First-principles data

According to DFT-r2SCAN, CsPt4 in P6_3/mmc has a mass density of 9.88 g/cm³, an E_compound − E_competing phases of 141 meV per atom, an atomization energy per atom of 4.72 eV atom⁻¹ and a DOS at E_F of 0.94 per eV per atom. According to r2SCAN+rVV10, NaPtGa2 in R-3m has a mass density of 7.95 g/cm³, an E_compound − E_competing phases of 25 meV per atom, an atomization energy per atom of 3.81 eV atom⁻¹ and a DOS at E_F of 0.27 per eV per atom. At the DFT-r2SCAN level, HfTa2Co2CuInSn2 in P3m1 shows a mass density of 11.04 g/cm³ and an atomization energy per atom of 5.16 eV atom⁻¹. At the r2SCAN+rVV10 level, Na3TlCl4 in Pm-3m shows a mass density of 3.36 g/cm³, an E_compound − E_competing phases of 94 meV per atom and an atomization energy per atom of 3.20 eV atom⁻¹. In the lab, Ta0.5Hf0.5C (alloy, rock salt, Fm-3m) shows a density of 13.6 g/cm³ (X-ray diffraction). At the DFT-r2SCAN level, HfTaC2 in P4/nmm shows a mass density of 13.56 g/cm³, an E_compound − E_competing phases of 33 meV per atom, an atomization energy per atom of 8.28 eV atom⁻¹ and a DOS at E_F of 0.22 per eV per atom. According to DFT-r2SCAN, Tb2Ni2Al in Immm has a mass density of 8.25 g/cm³, an E_compound − E_competing phases of -8 meV per atom and a DOS at E_F of 0.57 per eV per atom. According to DFT-r2SCAN, KBiO3 in P-31c has a mass density of 5.72 g/cm³, an E_compound − E_competing phases of 6 meV per atom and an atomization energy per atom of 3.61 eV atom⁻¹. At the DFT-r2SCAN level, MnV2O3 in C2/m shows a mass density of 5.64 g/cm³, an E_compound − E_competing phases of 101 meV per atom and an atomization energy per atom of 5.62 eV atom⁻¹. At the DFT-r2SCAN level, LiRh3Ga2 in Cmmm shows a mass density of 9.62 g/cm³, an E_compound − E_competing phases of 47 meV per atom, an atomization energy per atom of 4.57 eV atom⁻¹ and a DOS at E_F of 0.32 per eV per atom. At the DFT-r2SCAN level, IrPt2 in P-3m1 shows a mass density of 21.61 g/cm³, an atomization energy per atom of 6.10 eV atom⁻¹ and a DOS at E_F of 1.459 per eV per atom. According to DFT-r2SCAN, beta-MgMoO4 has a mass density of 3.81 g/cm³, an E_compound − E_competing phases of -46 meV per atom and an atomization energy per atom of 5.61 eV atom⁻¹. At the DFT-r2SCAN level, K2BiPaO6 in F-43m shows a mass density of 6.57 g/cm³, an E_compound − E_competing phases of 17 meV per atom and an atomization energy per atom of 5.05 eV atom⁻¹. At the r2SCAN+rVV10 level, Rb7Hf32Cl39 in C2/m shows a mass density of 6.66 g/cm³, an E_compound − E_competing phases of 38 meV per atom, an atomization energy per atom of 5.10 eV atom⁻¹ and a DOS at E_F of 0.15 per eV per atom. When Mg2Ge (antifluorite, Fm-3m) is measured, the density is 3099 kg/m³. According to DFT-r2SCAN, Mg2Ge in Pnma has a mass density of 3.37 g/cm³, an E_compound − E_competing phases of 93 meV per atom, an atomization energy per atom of 2.69 eV atom⁻¹ and a DOS at E_F of 0.11 per eV per atom. According to DFT-r2SCAN, Mn23B6 in Fm-3m has a mass density of 6.76 g/cm³, an E_compound − E_competing phases of 41 meV per atom, an atomization energy per atom of 3.99 eV atom⁻¹ and a DOS at E_F of 0.57 per eV per atom. According to PBE0, Ba31O30(OH)Br in I4mm has a mass density of 5.86 g/cm³ and an E_compound − E_competing phases of 29 meV per atom.